First-principles data

At the HSE06 level, orthorhombic Ca₂MgO₃ (space group Immm) shows a theoretical smallest direct gap of 5.853 eV, a shear modulus (Hill average) of 85.21 GPa, a Young's modulus (Hill average) of 208.3 GPa, a Poisson's ratio (Hill average) of 0.223, a longitudinal speed of sound in a polycrystal of 8.361 km/s and a transverse speed of sound in a polycrystal of 4.994 km/s.
According to r2SCAN0, CI3F (space group Pnma) (at 4.5 GPa) has a theoretical smallest direct gap of 3.476 eV.
According to r2SCAN0, triclinic Zn₄HgSeTe₄ (space group P1) has a theoretical smallest direct gap of 2.470 eV.
At the r2SCAN+D4 level, orthorhombic MgHg₂Zn₃Se₆ (space group Pmm2) (at a pressure of 2 GPa) shows a theoretical smallest direct gap of 0.969 eV.
At the HSE06 level, monoclinic Pb₄Zn₄Se₂Te₃S₃ (space group Pm) (lattice parameters set to Pb₄Sn₄Se₂Te₃S₃ values) (remark: doubtful: a control may not isolate what it is meant to, or may not be quite as described) shows a theoretical smallest direct gap of 1.177 eV.
According to HISS+SOC, Cd3ZnS2Te2 (space group R3m) (+0.5% biaxial strain in the (0001) plane) has a theoretical smallest direct gap of 0.992 eV.
According to HSE03+SOC, monoclinic Pb₇S₅Se₂ (space group C2/m) (under biaxial strain of +3% in the (001) plane, other dimensions fixed) has a theoretical smallest direct gap of 0.390 eV.
At the DD-RSH-CAM level, Zn2SeO (space group P-4m2) shows a theoretical smallest direct gap of 2.002 eV.
At the vdW-DF level, monoclinic KAlS₂ (space group C2) shows a theoretical smallest direct gap of 3.478 eV.
According to HSEsol, trigonal CsKCd₂As₂ (space group P3m1) has a theoretical smallest direct gap of 0.192 eV.
At the OFR2 level, triclinic C₄H₈N₂O₂Se (space group P-1) shows a theoretical smallest direct gap of 2.593 eV.
According to optB88-vdW, rhombohedral Sr₂SnI₆ (space group R-3m) (at a pressure of 1 GPa) has a theoretical smallest direct gap of 2.013 eV.
At the PBE0@PBE level, tetragonal RbLiSe (space group P4/nmm) (+2.4% [100] uniaxial strain, lateral dimensions fixed) shows a theoretical smallest direct gap of 4.063 eV.
According to HLE16, hexagonal Ge₃SiC₄ (space group P-6m2) (uniaxial [11-20] strain of -2%) has a theoretical smallest direct gap of 2.221 eV.
According to HSE06, Pb4CaO5 (space group I4/m) has a theoretical smallest direct gap of 1.396 eV.
According to optB88-vdW, orthorhombic Hf₃ZrO₈ (space group Amm2) ((001) biaxial strain, ε = +2%) has a theoretical smallest direct gap of 4.138 eV.
At the HSE06 level, PbHg2S3 (space group Cc) (on the lattice of CdHg2S3) shows a theoretical smallest direct gap of 2.317 eV and a median energy of the optical transitions of 4.981 eV.
According to HSE06+D3(BJ), triclinic C₂₆H₁₀N₄ (space group P-1) (at a pressure of 4 GPa) has a theoretical smallest direct gap of 0.888 eV.
According to r2SCAN, tetragonal MgTiO₃ (space group P4mm) (lattice parameters set to MgHfO₃ values) has a theoretical smallest direct gap of 3.589 eV. In experiments on unstrained MgTiO3 (R-3), the band gap is 3.7 eV (298 K).
At the r2SCAN+rVV10 level, trigonal MgSb₄Te₇ (space group P-3m1) shows a theoretical smallest direct gap of 0.428 eV.
At the PBEsol level, Au2CdSiSe3Te (space group Cm) (remark: doubtful: the gap is so narrow that the bands may be crossed or inverted) shows a theoretical smallest direct gap of 0.023 eV.
According to GW (G0W0 from r2SCAN), orthorhombic Pb₃SeTe₂ (space group Immm) has a theoretical smallest direct gap of 0.997 eV.
At the HSE06 level, orthorhombic BaSeCl (space group Immm) shows a theoretical smallest direct gap of 2.706 eV.
At the TASK level, trigonal Li₂Ta₂SeTe₃ (space group P3m1) shows a theoretical smallest direct gap of 0.878 eV.
At the GW (G0W0 from HSE06) level, hexagonal CsPbCO₃F (space group P-6m2) shows a theoretical smallest direct gap of 5.862 eV.
According to HSE06, trigonal AgGaS₂ (space group P3m1) (+3% [11-20] uniaxial strain, lateral dimensions fixed) has a theoretical smallest direct gap of 1.777 eV, a hole mass (harmonic mean over directions) of 0.565 m_e, an energy relative to the unstrained cell of 3.460 meV/atom and a uniaxial stress, positive in tension of 1.722 GPa. Measurements on unstrained AgGaS2 (I-42d) find a band gap of 2.73 eV.
At the LMBJ level, monoclinic Lu₂NbVO₈ (space group C2) shows a theoretical smallest direct gap of 3.602 eV.
According to r2SCAN, cubic perovskite LaAlO₃ ((001) biaxial strain, ε = +1%) has a theoretical smallest direct gap of 3.990 eV. Experimentally, unstrained LaAlO3 (perovskite, R-3c) has a band gap of 5.6 eV.
At the HSE06 level, tetragonal SnGe₃Si₆ (space group I-4m2) shows a theoretical smallest direct gap of 0.883 eV.
At the r2SCAN0 level, orpiment (As₂S₃) ((010) biaxial strain, ε = +1%) shows a theoretical smallest direct gap of 3.903 eV. In experiments on unstrained As2S3 (phase not stated), the smallest direct gap is 2.9 eV (single crystal, optical absorption and reflectivity).
At the sX-LDA level, stibnite Sb2S3 (space group Pnma) (+0.75% uniaxial strain along [001]) shows a theoretical smallest direct gap of 1.632 eV. As measured, unstrained Sb2S3 (Pnma) has a smallest direct gap of 1.72 eV (single crystal, direct, optical absorption).
At the DSH level, Li3AgI4 (space group Amm2) shows a theoretical smallest direct gap of 5.423 eV.